First-principles data

According to PET-OMAD-S (machine-learned potential), the (0001) surface plane of WPb$_{2}$ intermetallic (P6$_{2}$22) (slab thickness = 7.6 Å) has a surface energy γ of 0.6 J/m².
Experiment gives Ni (Fm-3m) a mean surface energy of 2.385 J/m² (high temperature, printed temperature unit doubtful). At the DFT-PBEsol level, the (0001) surface plane of hcp Ni (slab thickness = 8.2 Å) (remark: doubtful: it includes the strain energy of another functional's geometry) shows a surface energy γ of 2.2 J/m².
According to RPBE, the (110) surface plane of calcium aluminum carbide CaAl$_{2}$C$_{2}$ (P2/m) (slab thickness = 10.0 Å) (remark: doubtful: it includes the strain energy of another functional's geometry) has a surface energy γ of 0.3 J/m².
At the DFT-PBE level, the (010) surface of HfTiSi2 (Pmc21) (10.3 Å film) shows a surface energy γ of 2.3 J/m².
According to DFT (r2SCAN), the (100) surface plane of PdNiGeSi (Pmn2$_{1}$) (slab thickness = 6.8 Å) (remark: doubtful: it includes the strain energy of another functional's geometry) has a surface energy γ of 1.5 J/m².
At the optB86b-vdW level, the (110) surface plane of monoclinic In$_{2}$Ge$_{2}$O$_{7}$ (slab thickness = 10.6 Å) (remark: doubtful: it includes the strain energy of another functional's geometry) shows a surface energy γ of 1.0 J/m².
According to PET-OMat-S (machine-learned potential), the (100) surface plane of nickel aluminum arsenide Ni$_{2}$AlAs (Pmn2$_{1}$) (slab thickness = 7.0 Å) has a surface energy γ of 1.4 J/m².
At the revPBE level, the (11-20) surface plane of hafnium tungsten nitride HfWN$_{2}$ (P-6m2) (slab thickness = 4.4 Å) (remark: doubtful: it includes the strain energy of another functional's geometry) shows a surface energy γ of 2.5 J/m².
At the DFT-PBEsol level, the (11-20) surface plane of Ca$_{2}$NF (R-3m) (slab thickness = 7.1 Å) (remark: doubtful: it includes the strain energy of another functional's geometry) shows a surface energy γ of 1.2 J/m².
At the PET-MAD-S 1.6 (machine-learned potential) level, the (11-20) surface plane of ordered Ga$_{0.6}$Al$_{0.4}$P (R3m) (slab thickness = 7.8 Å) shows a surface energy γ of 0.9 J/m².
At the MACE-MPA-0 (machine-learned potential) level, the (100) surface of PtPdGeSi (Pmn21) (7.1 Å film) shows a surface energy γ of 1.2 J/m².
At the DFT (r2SCAN) level, the (100) surface plane of C49 TiSi$_{2}$ (slab thickness = 5.3 Å) shows a surface energy γ of 2.2 J/m².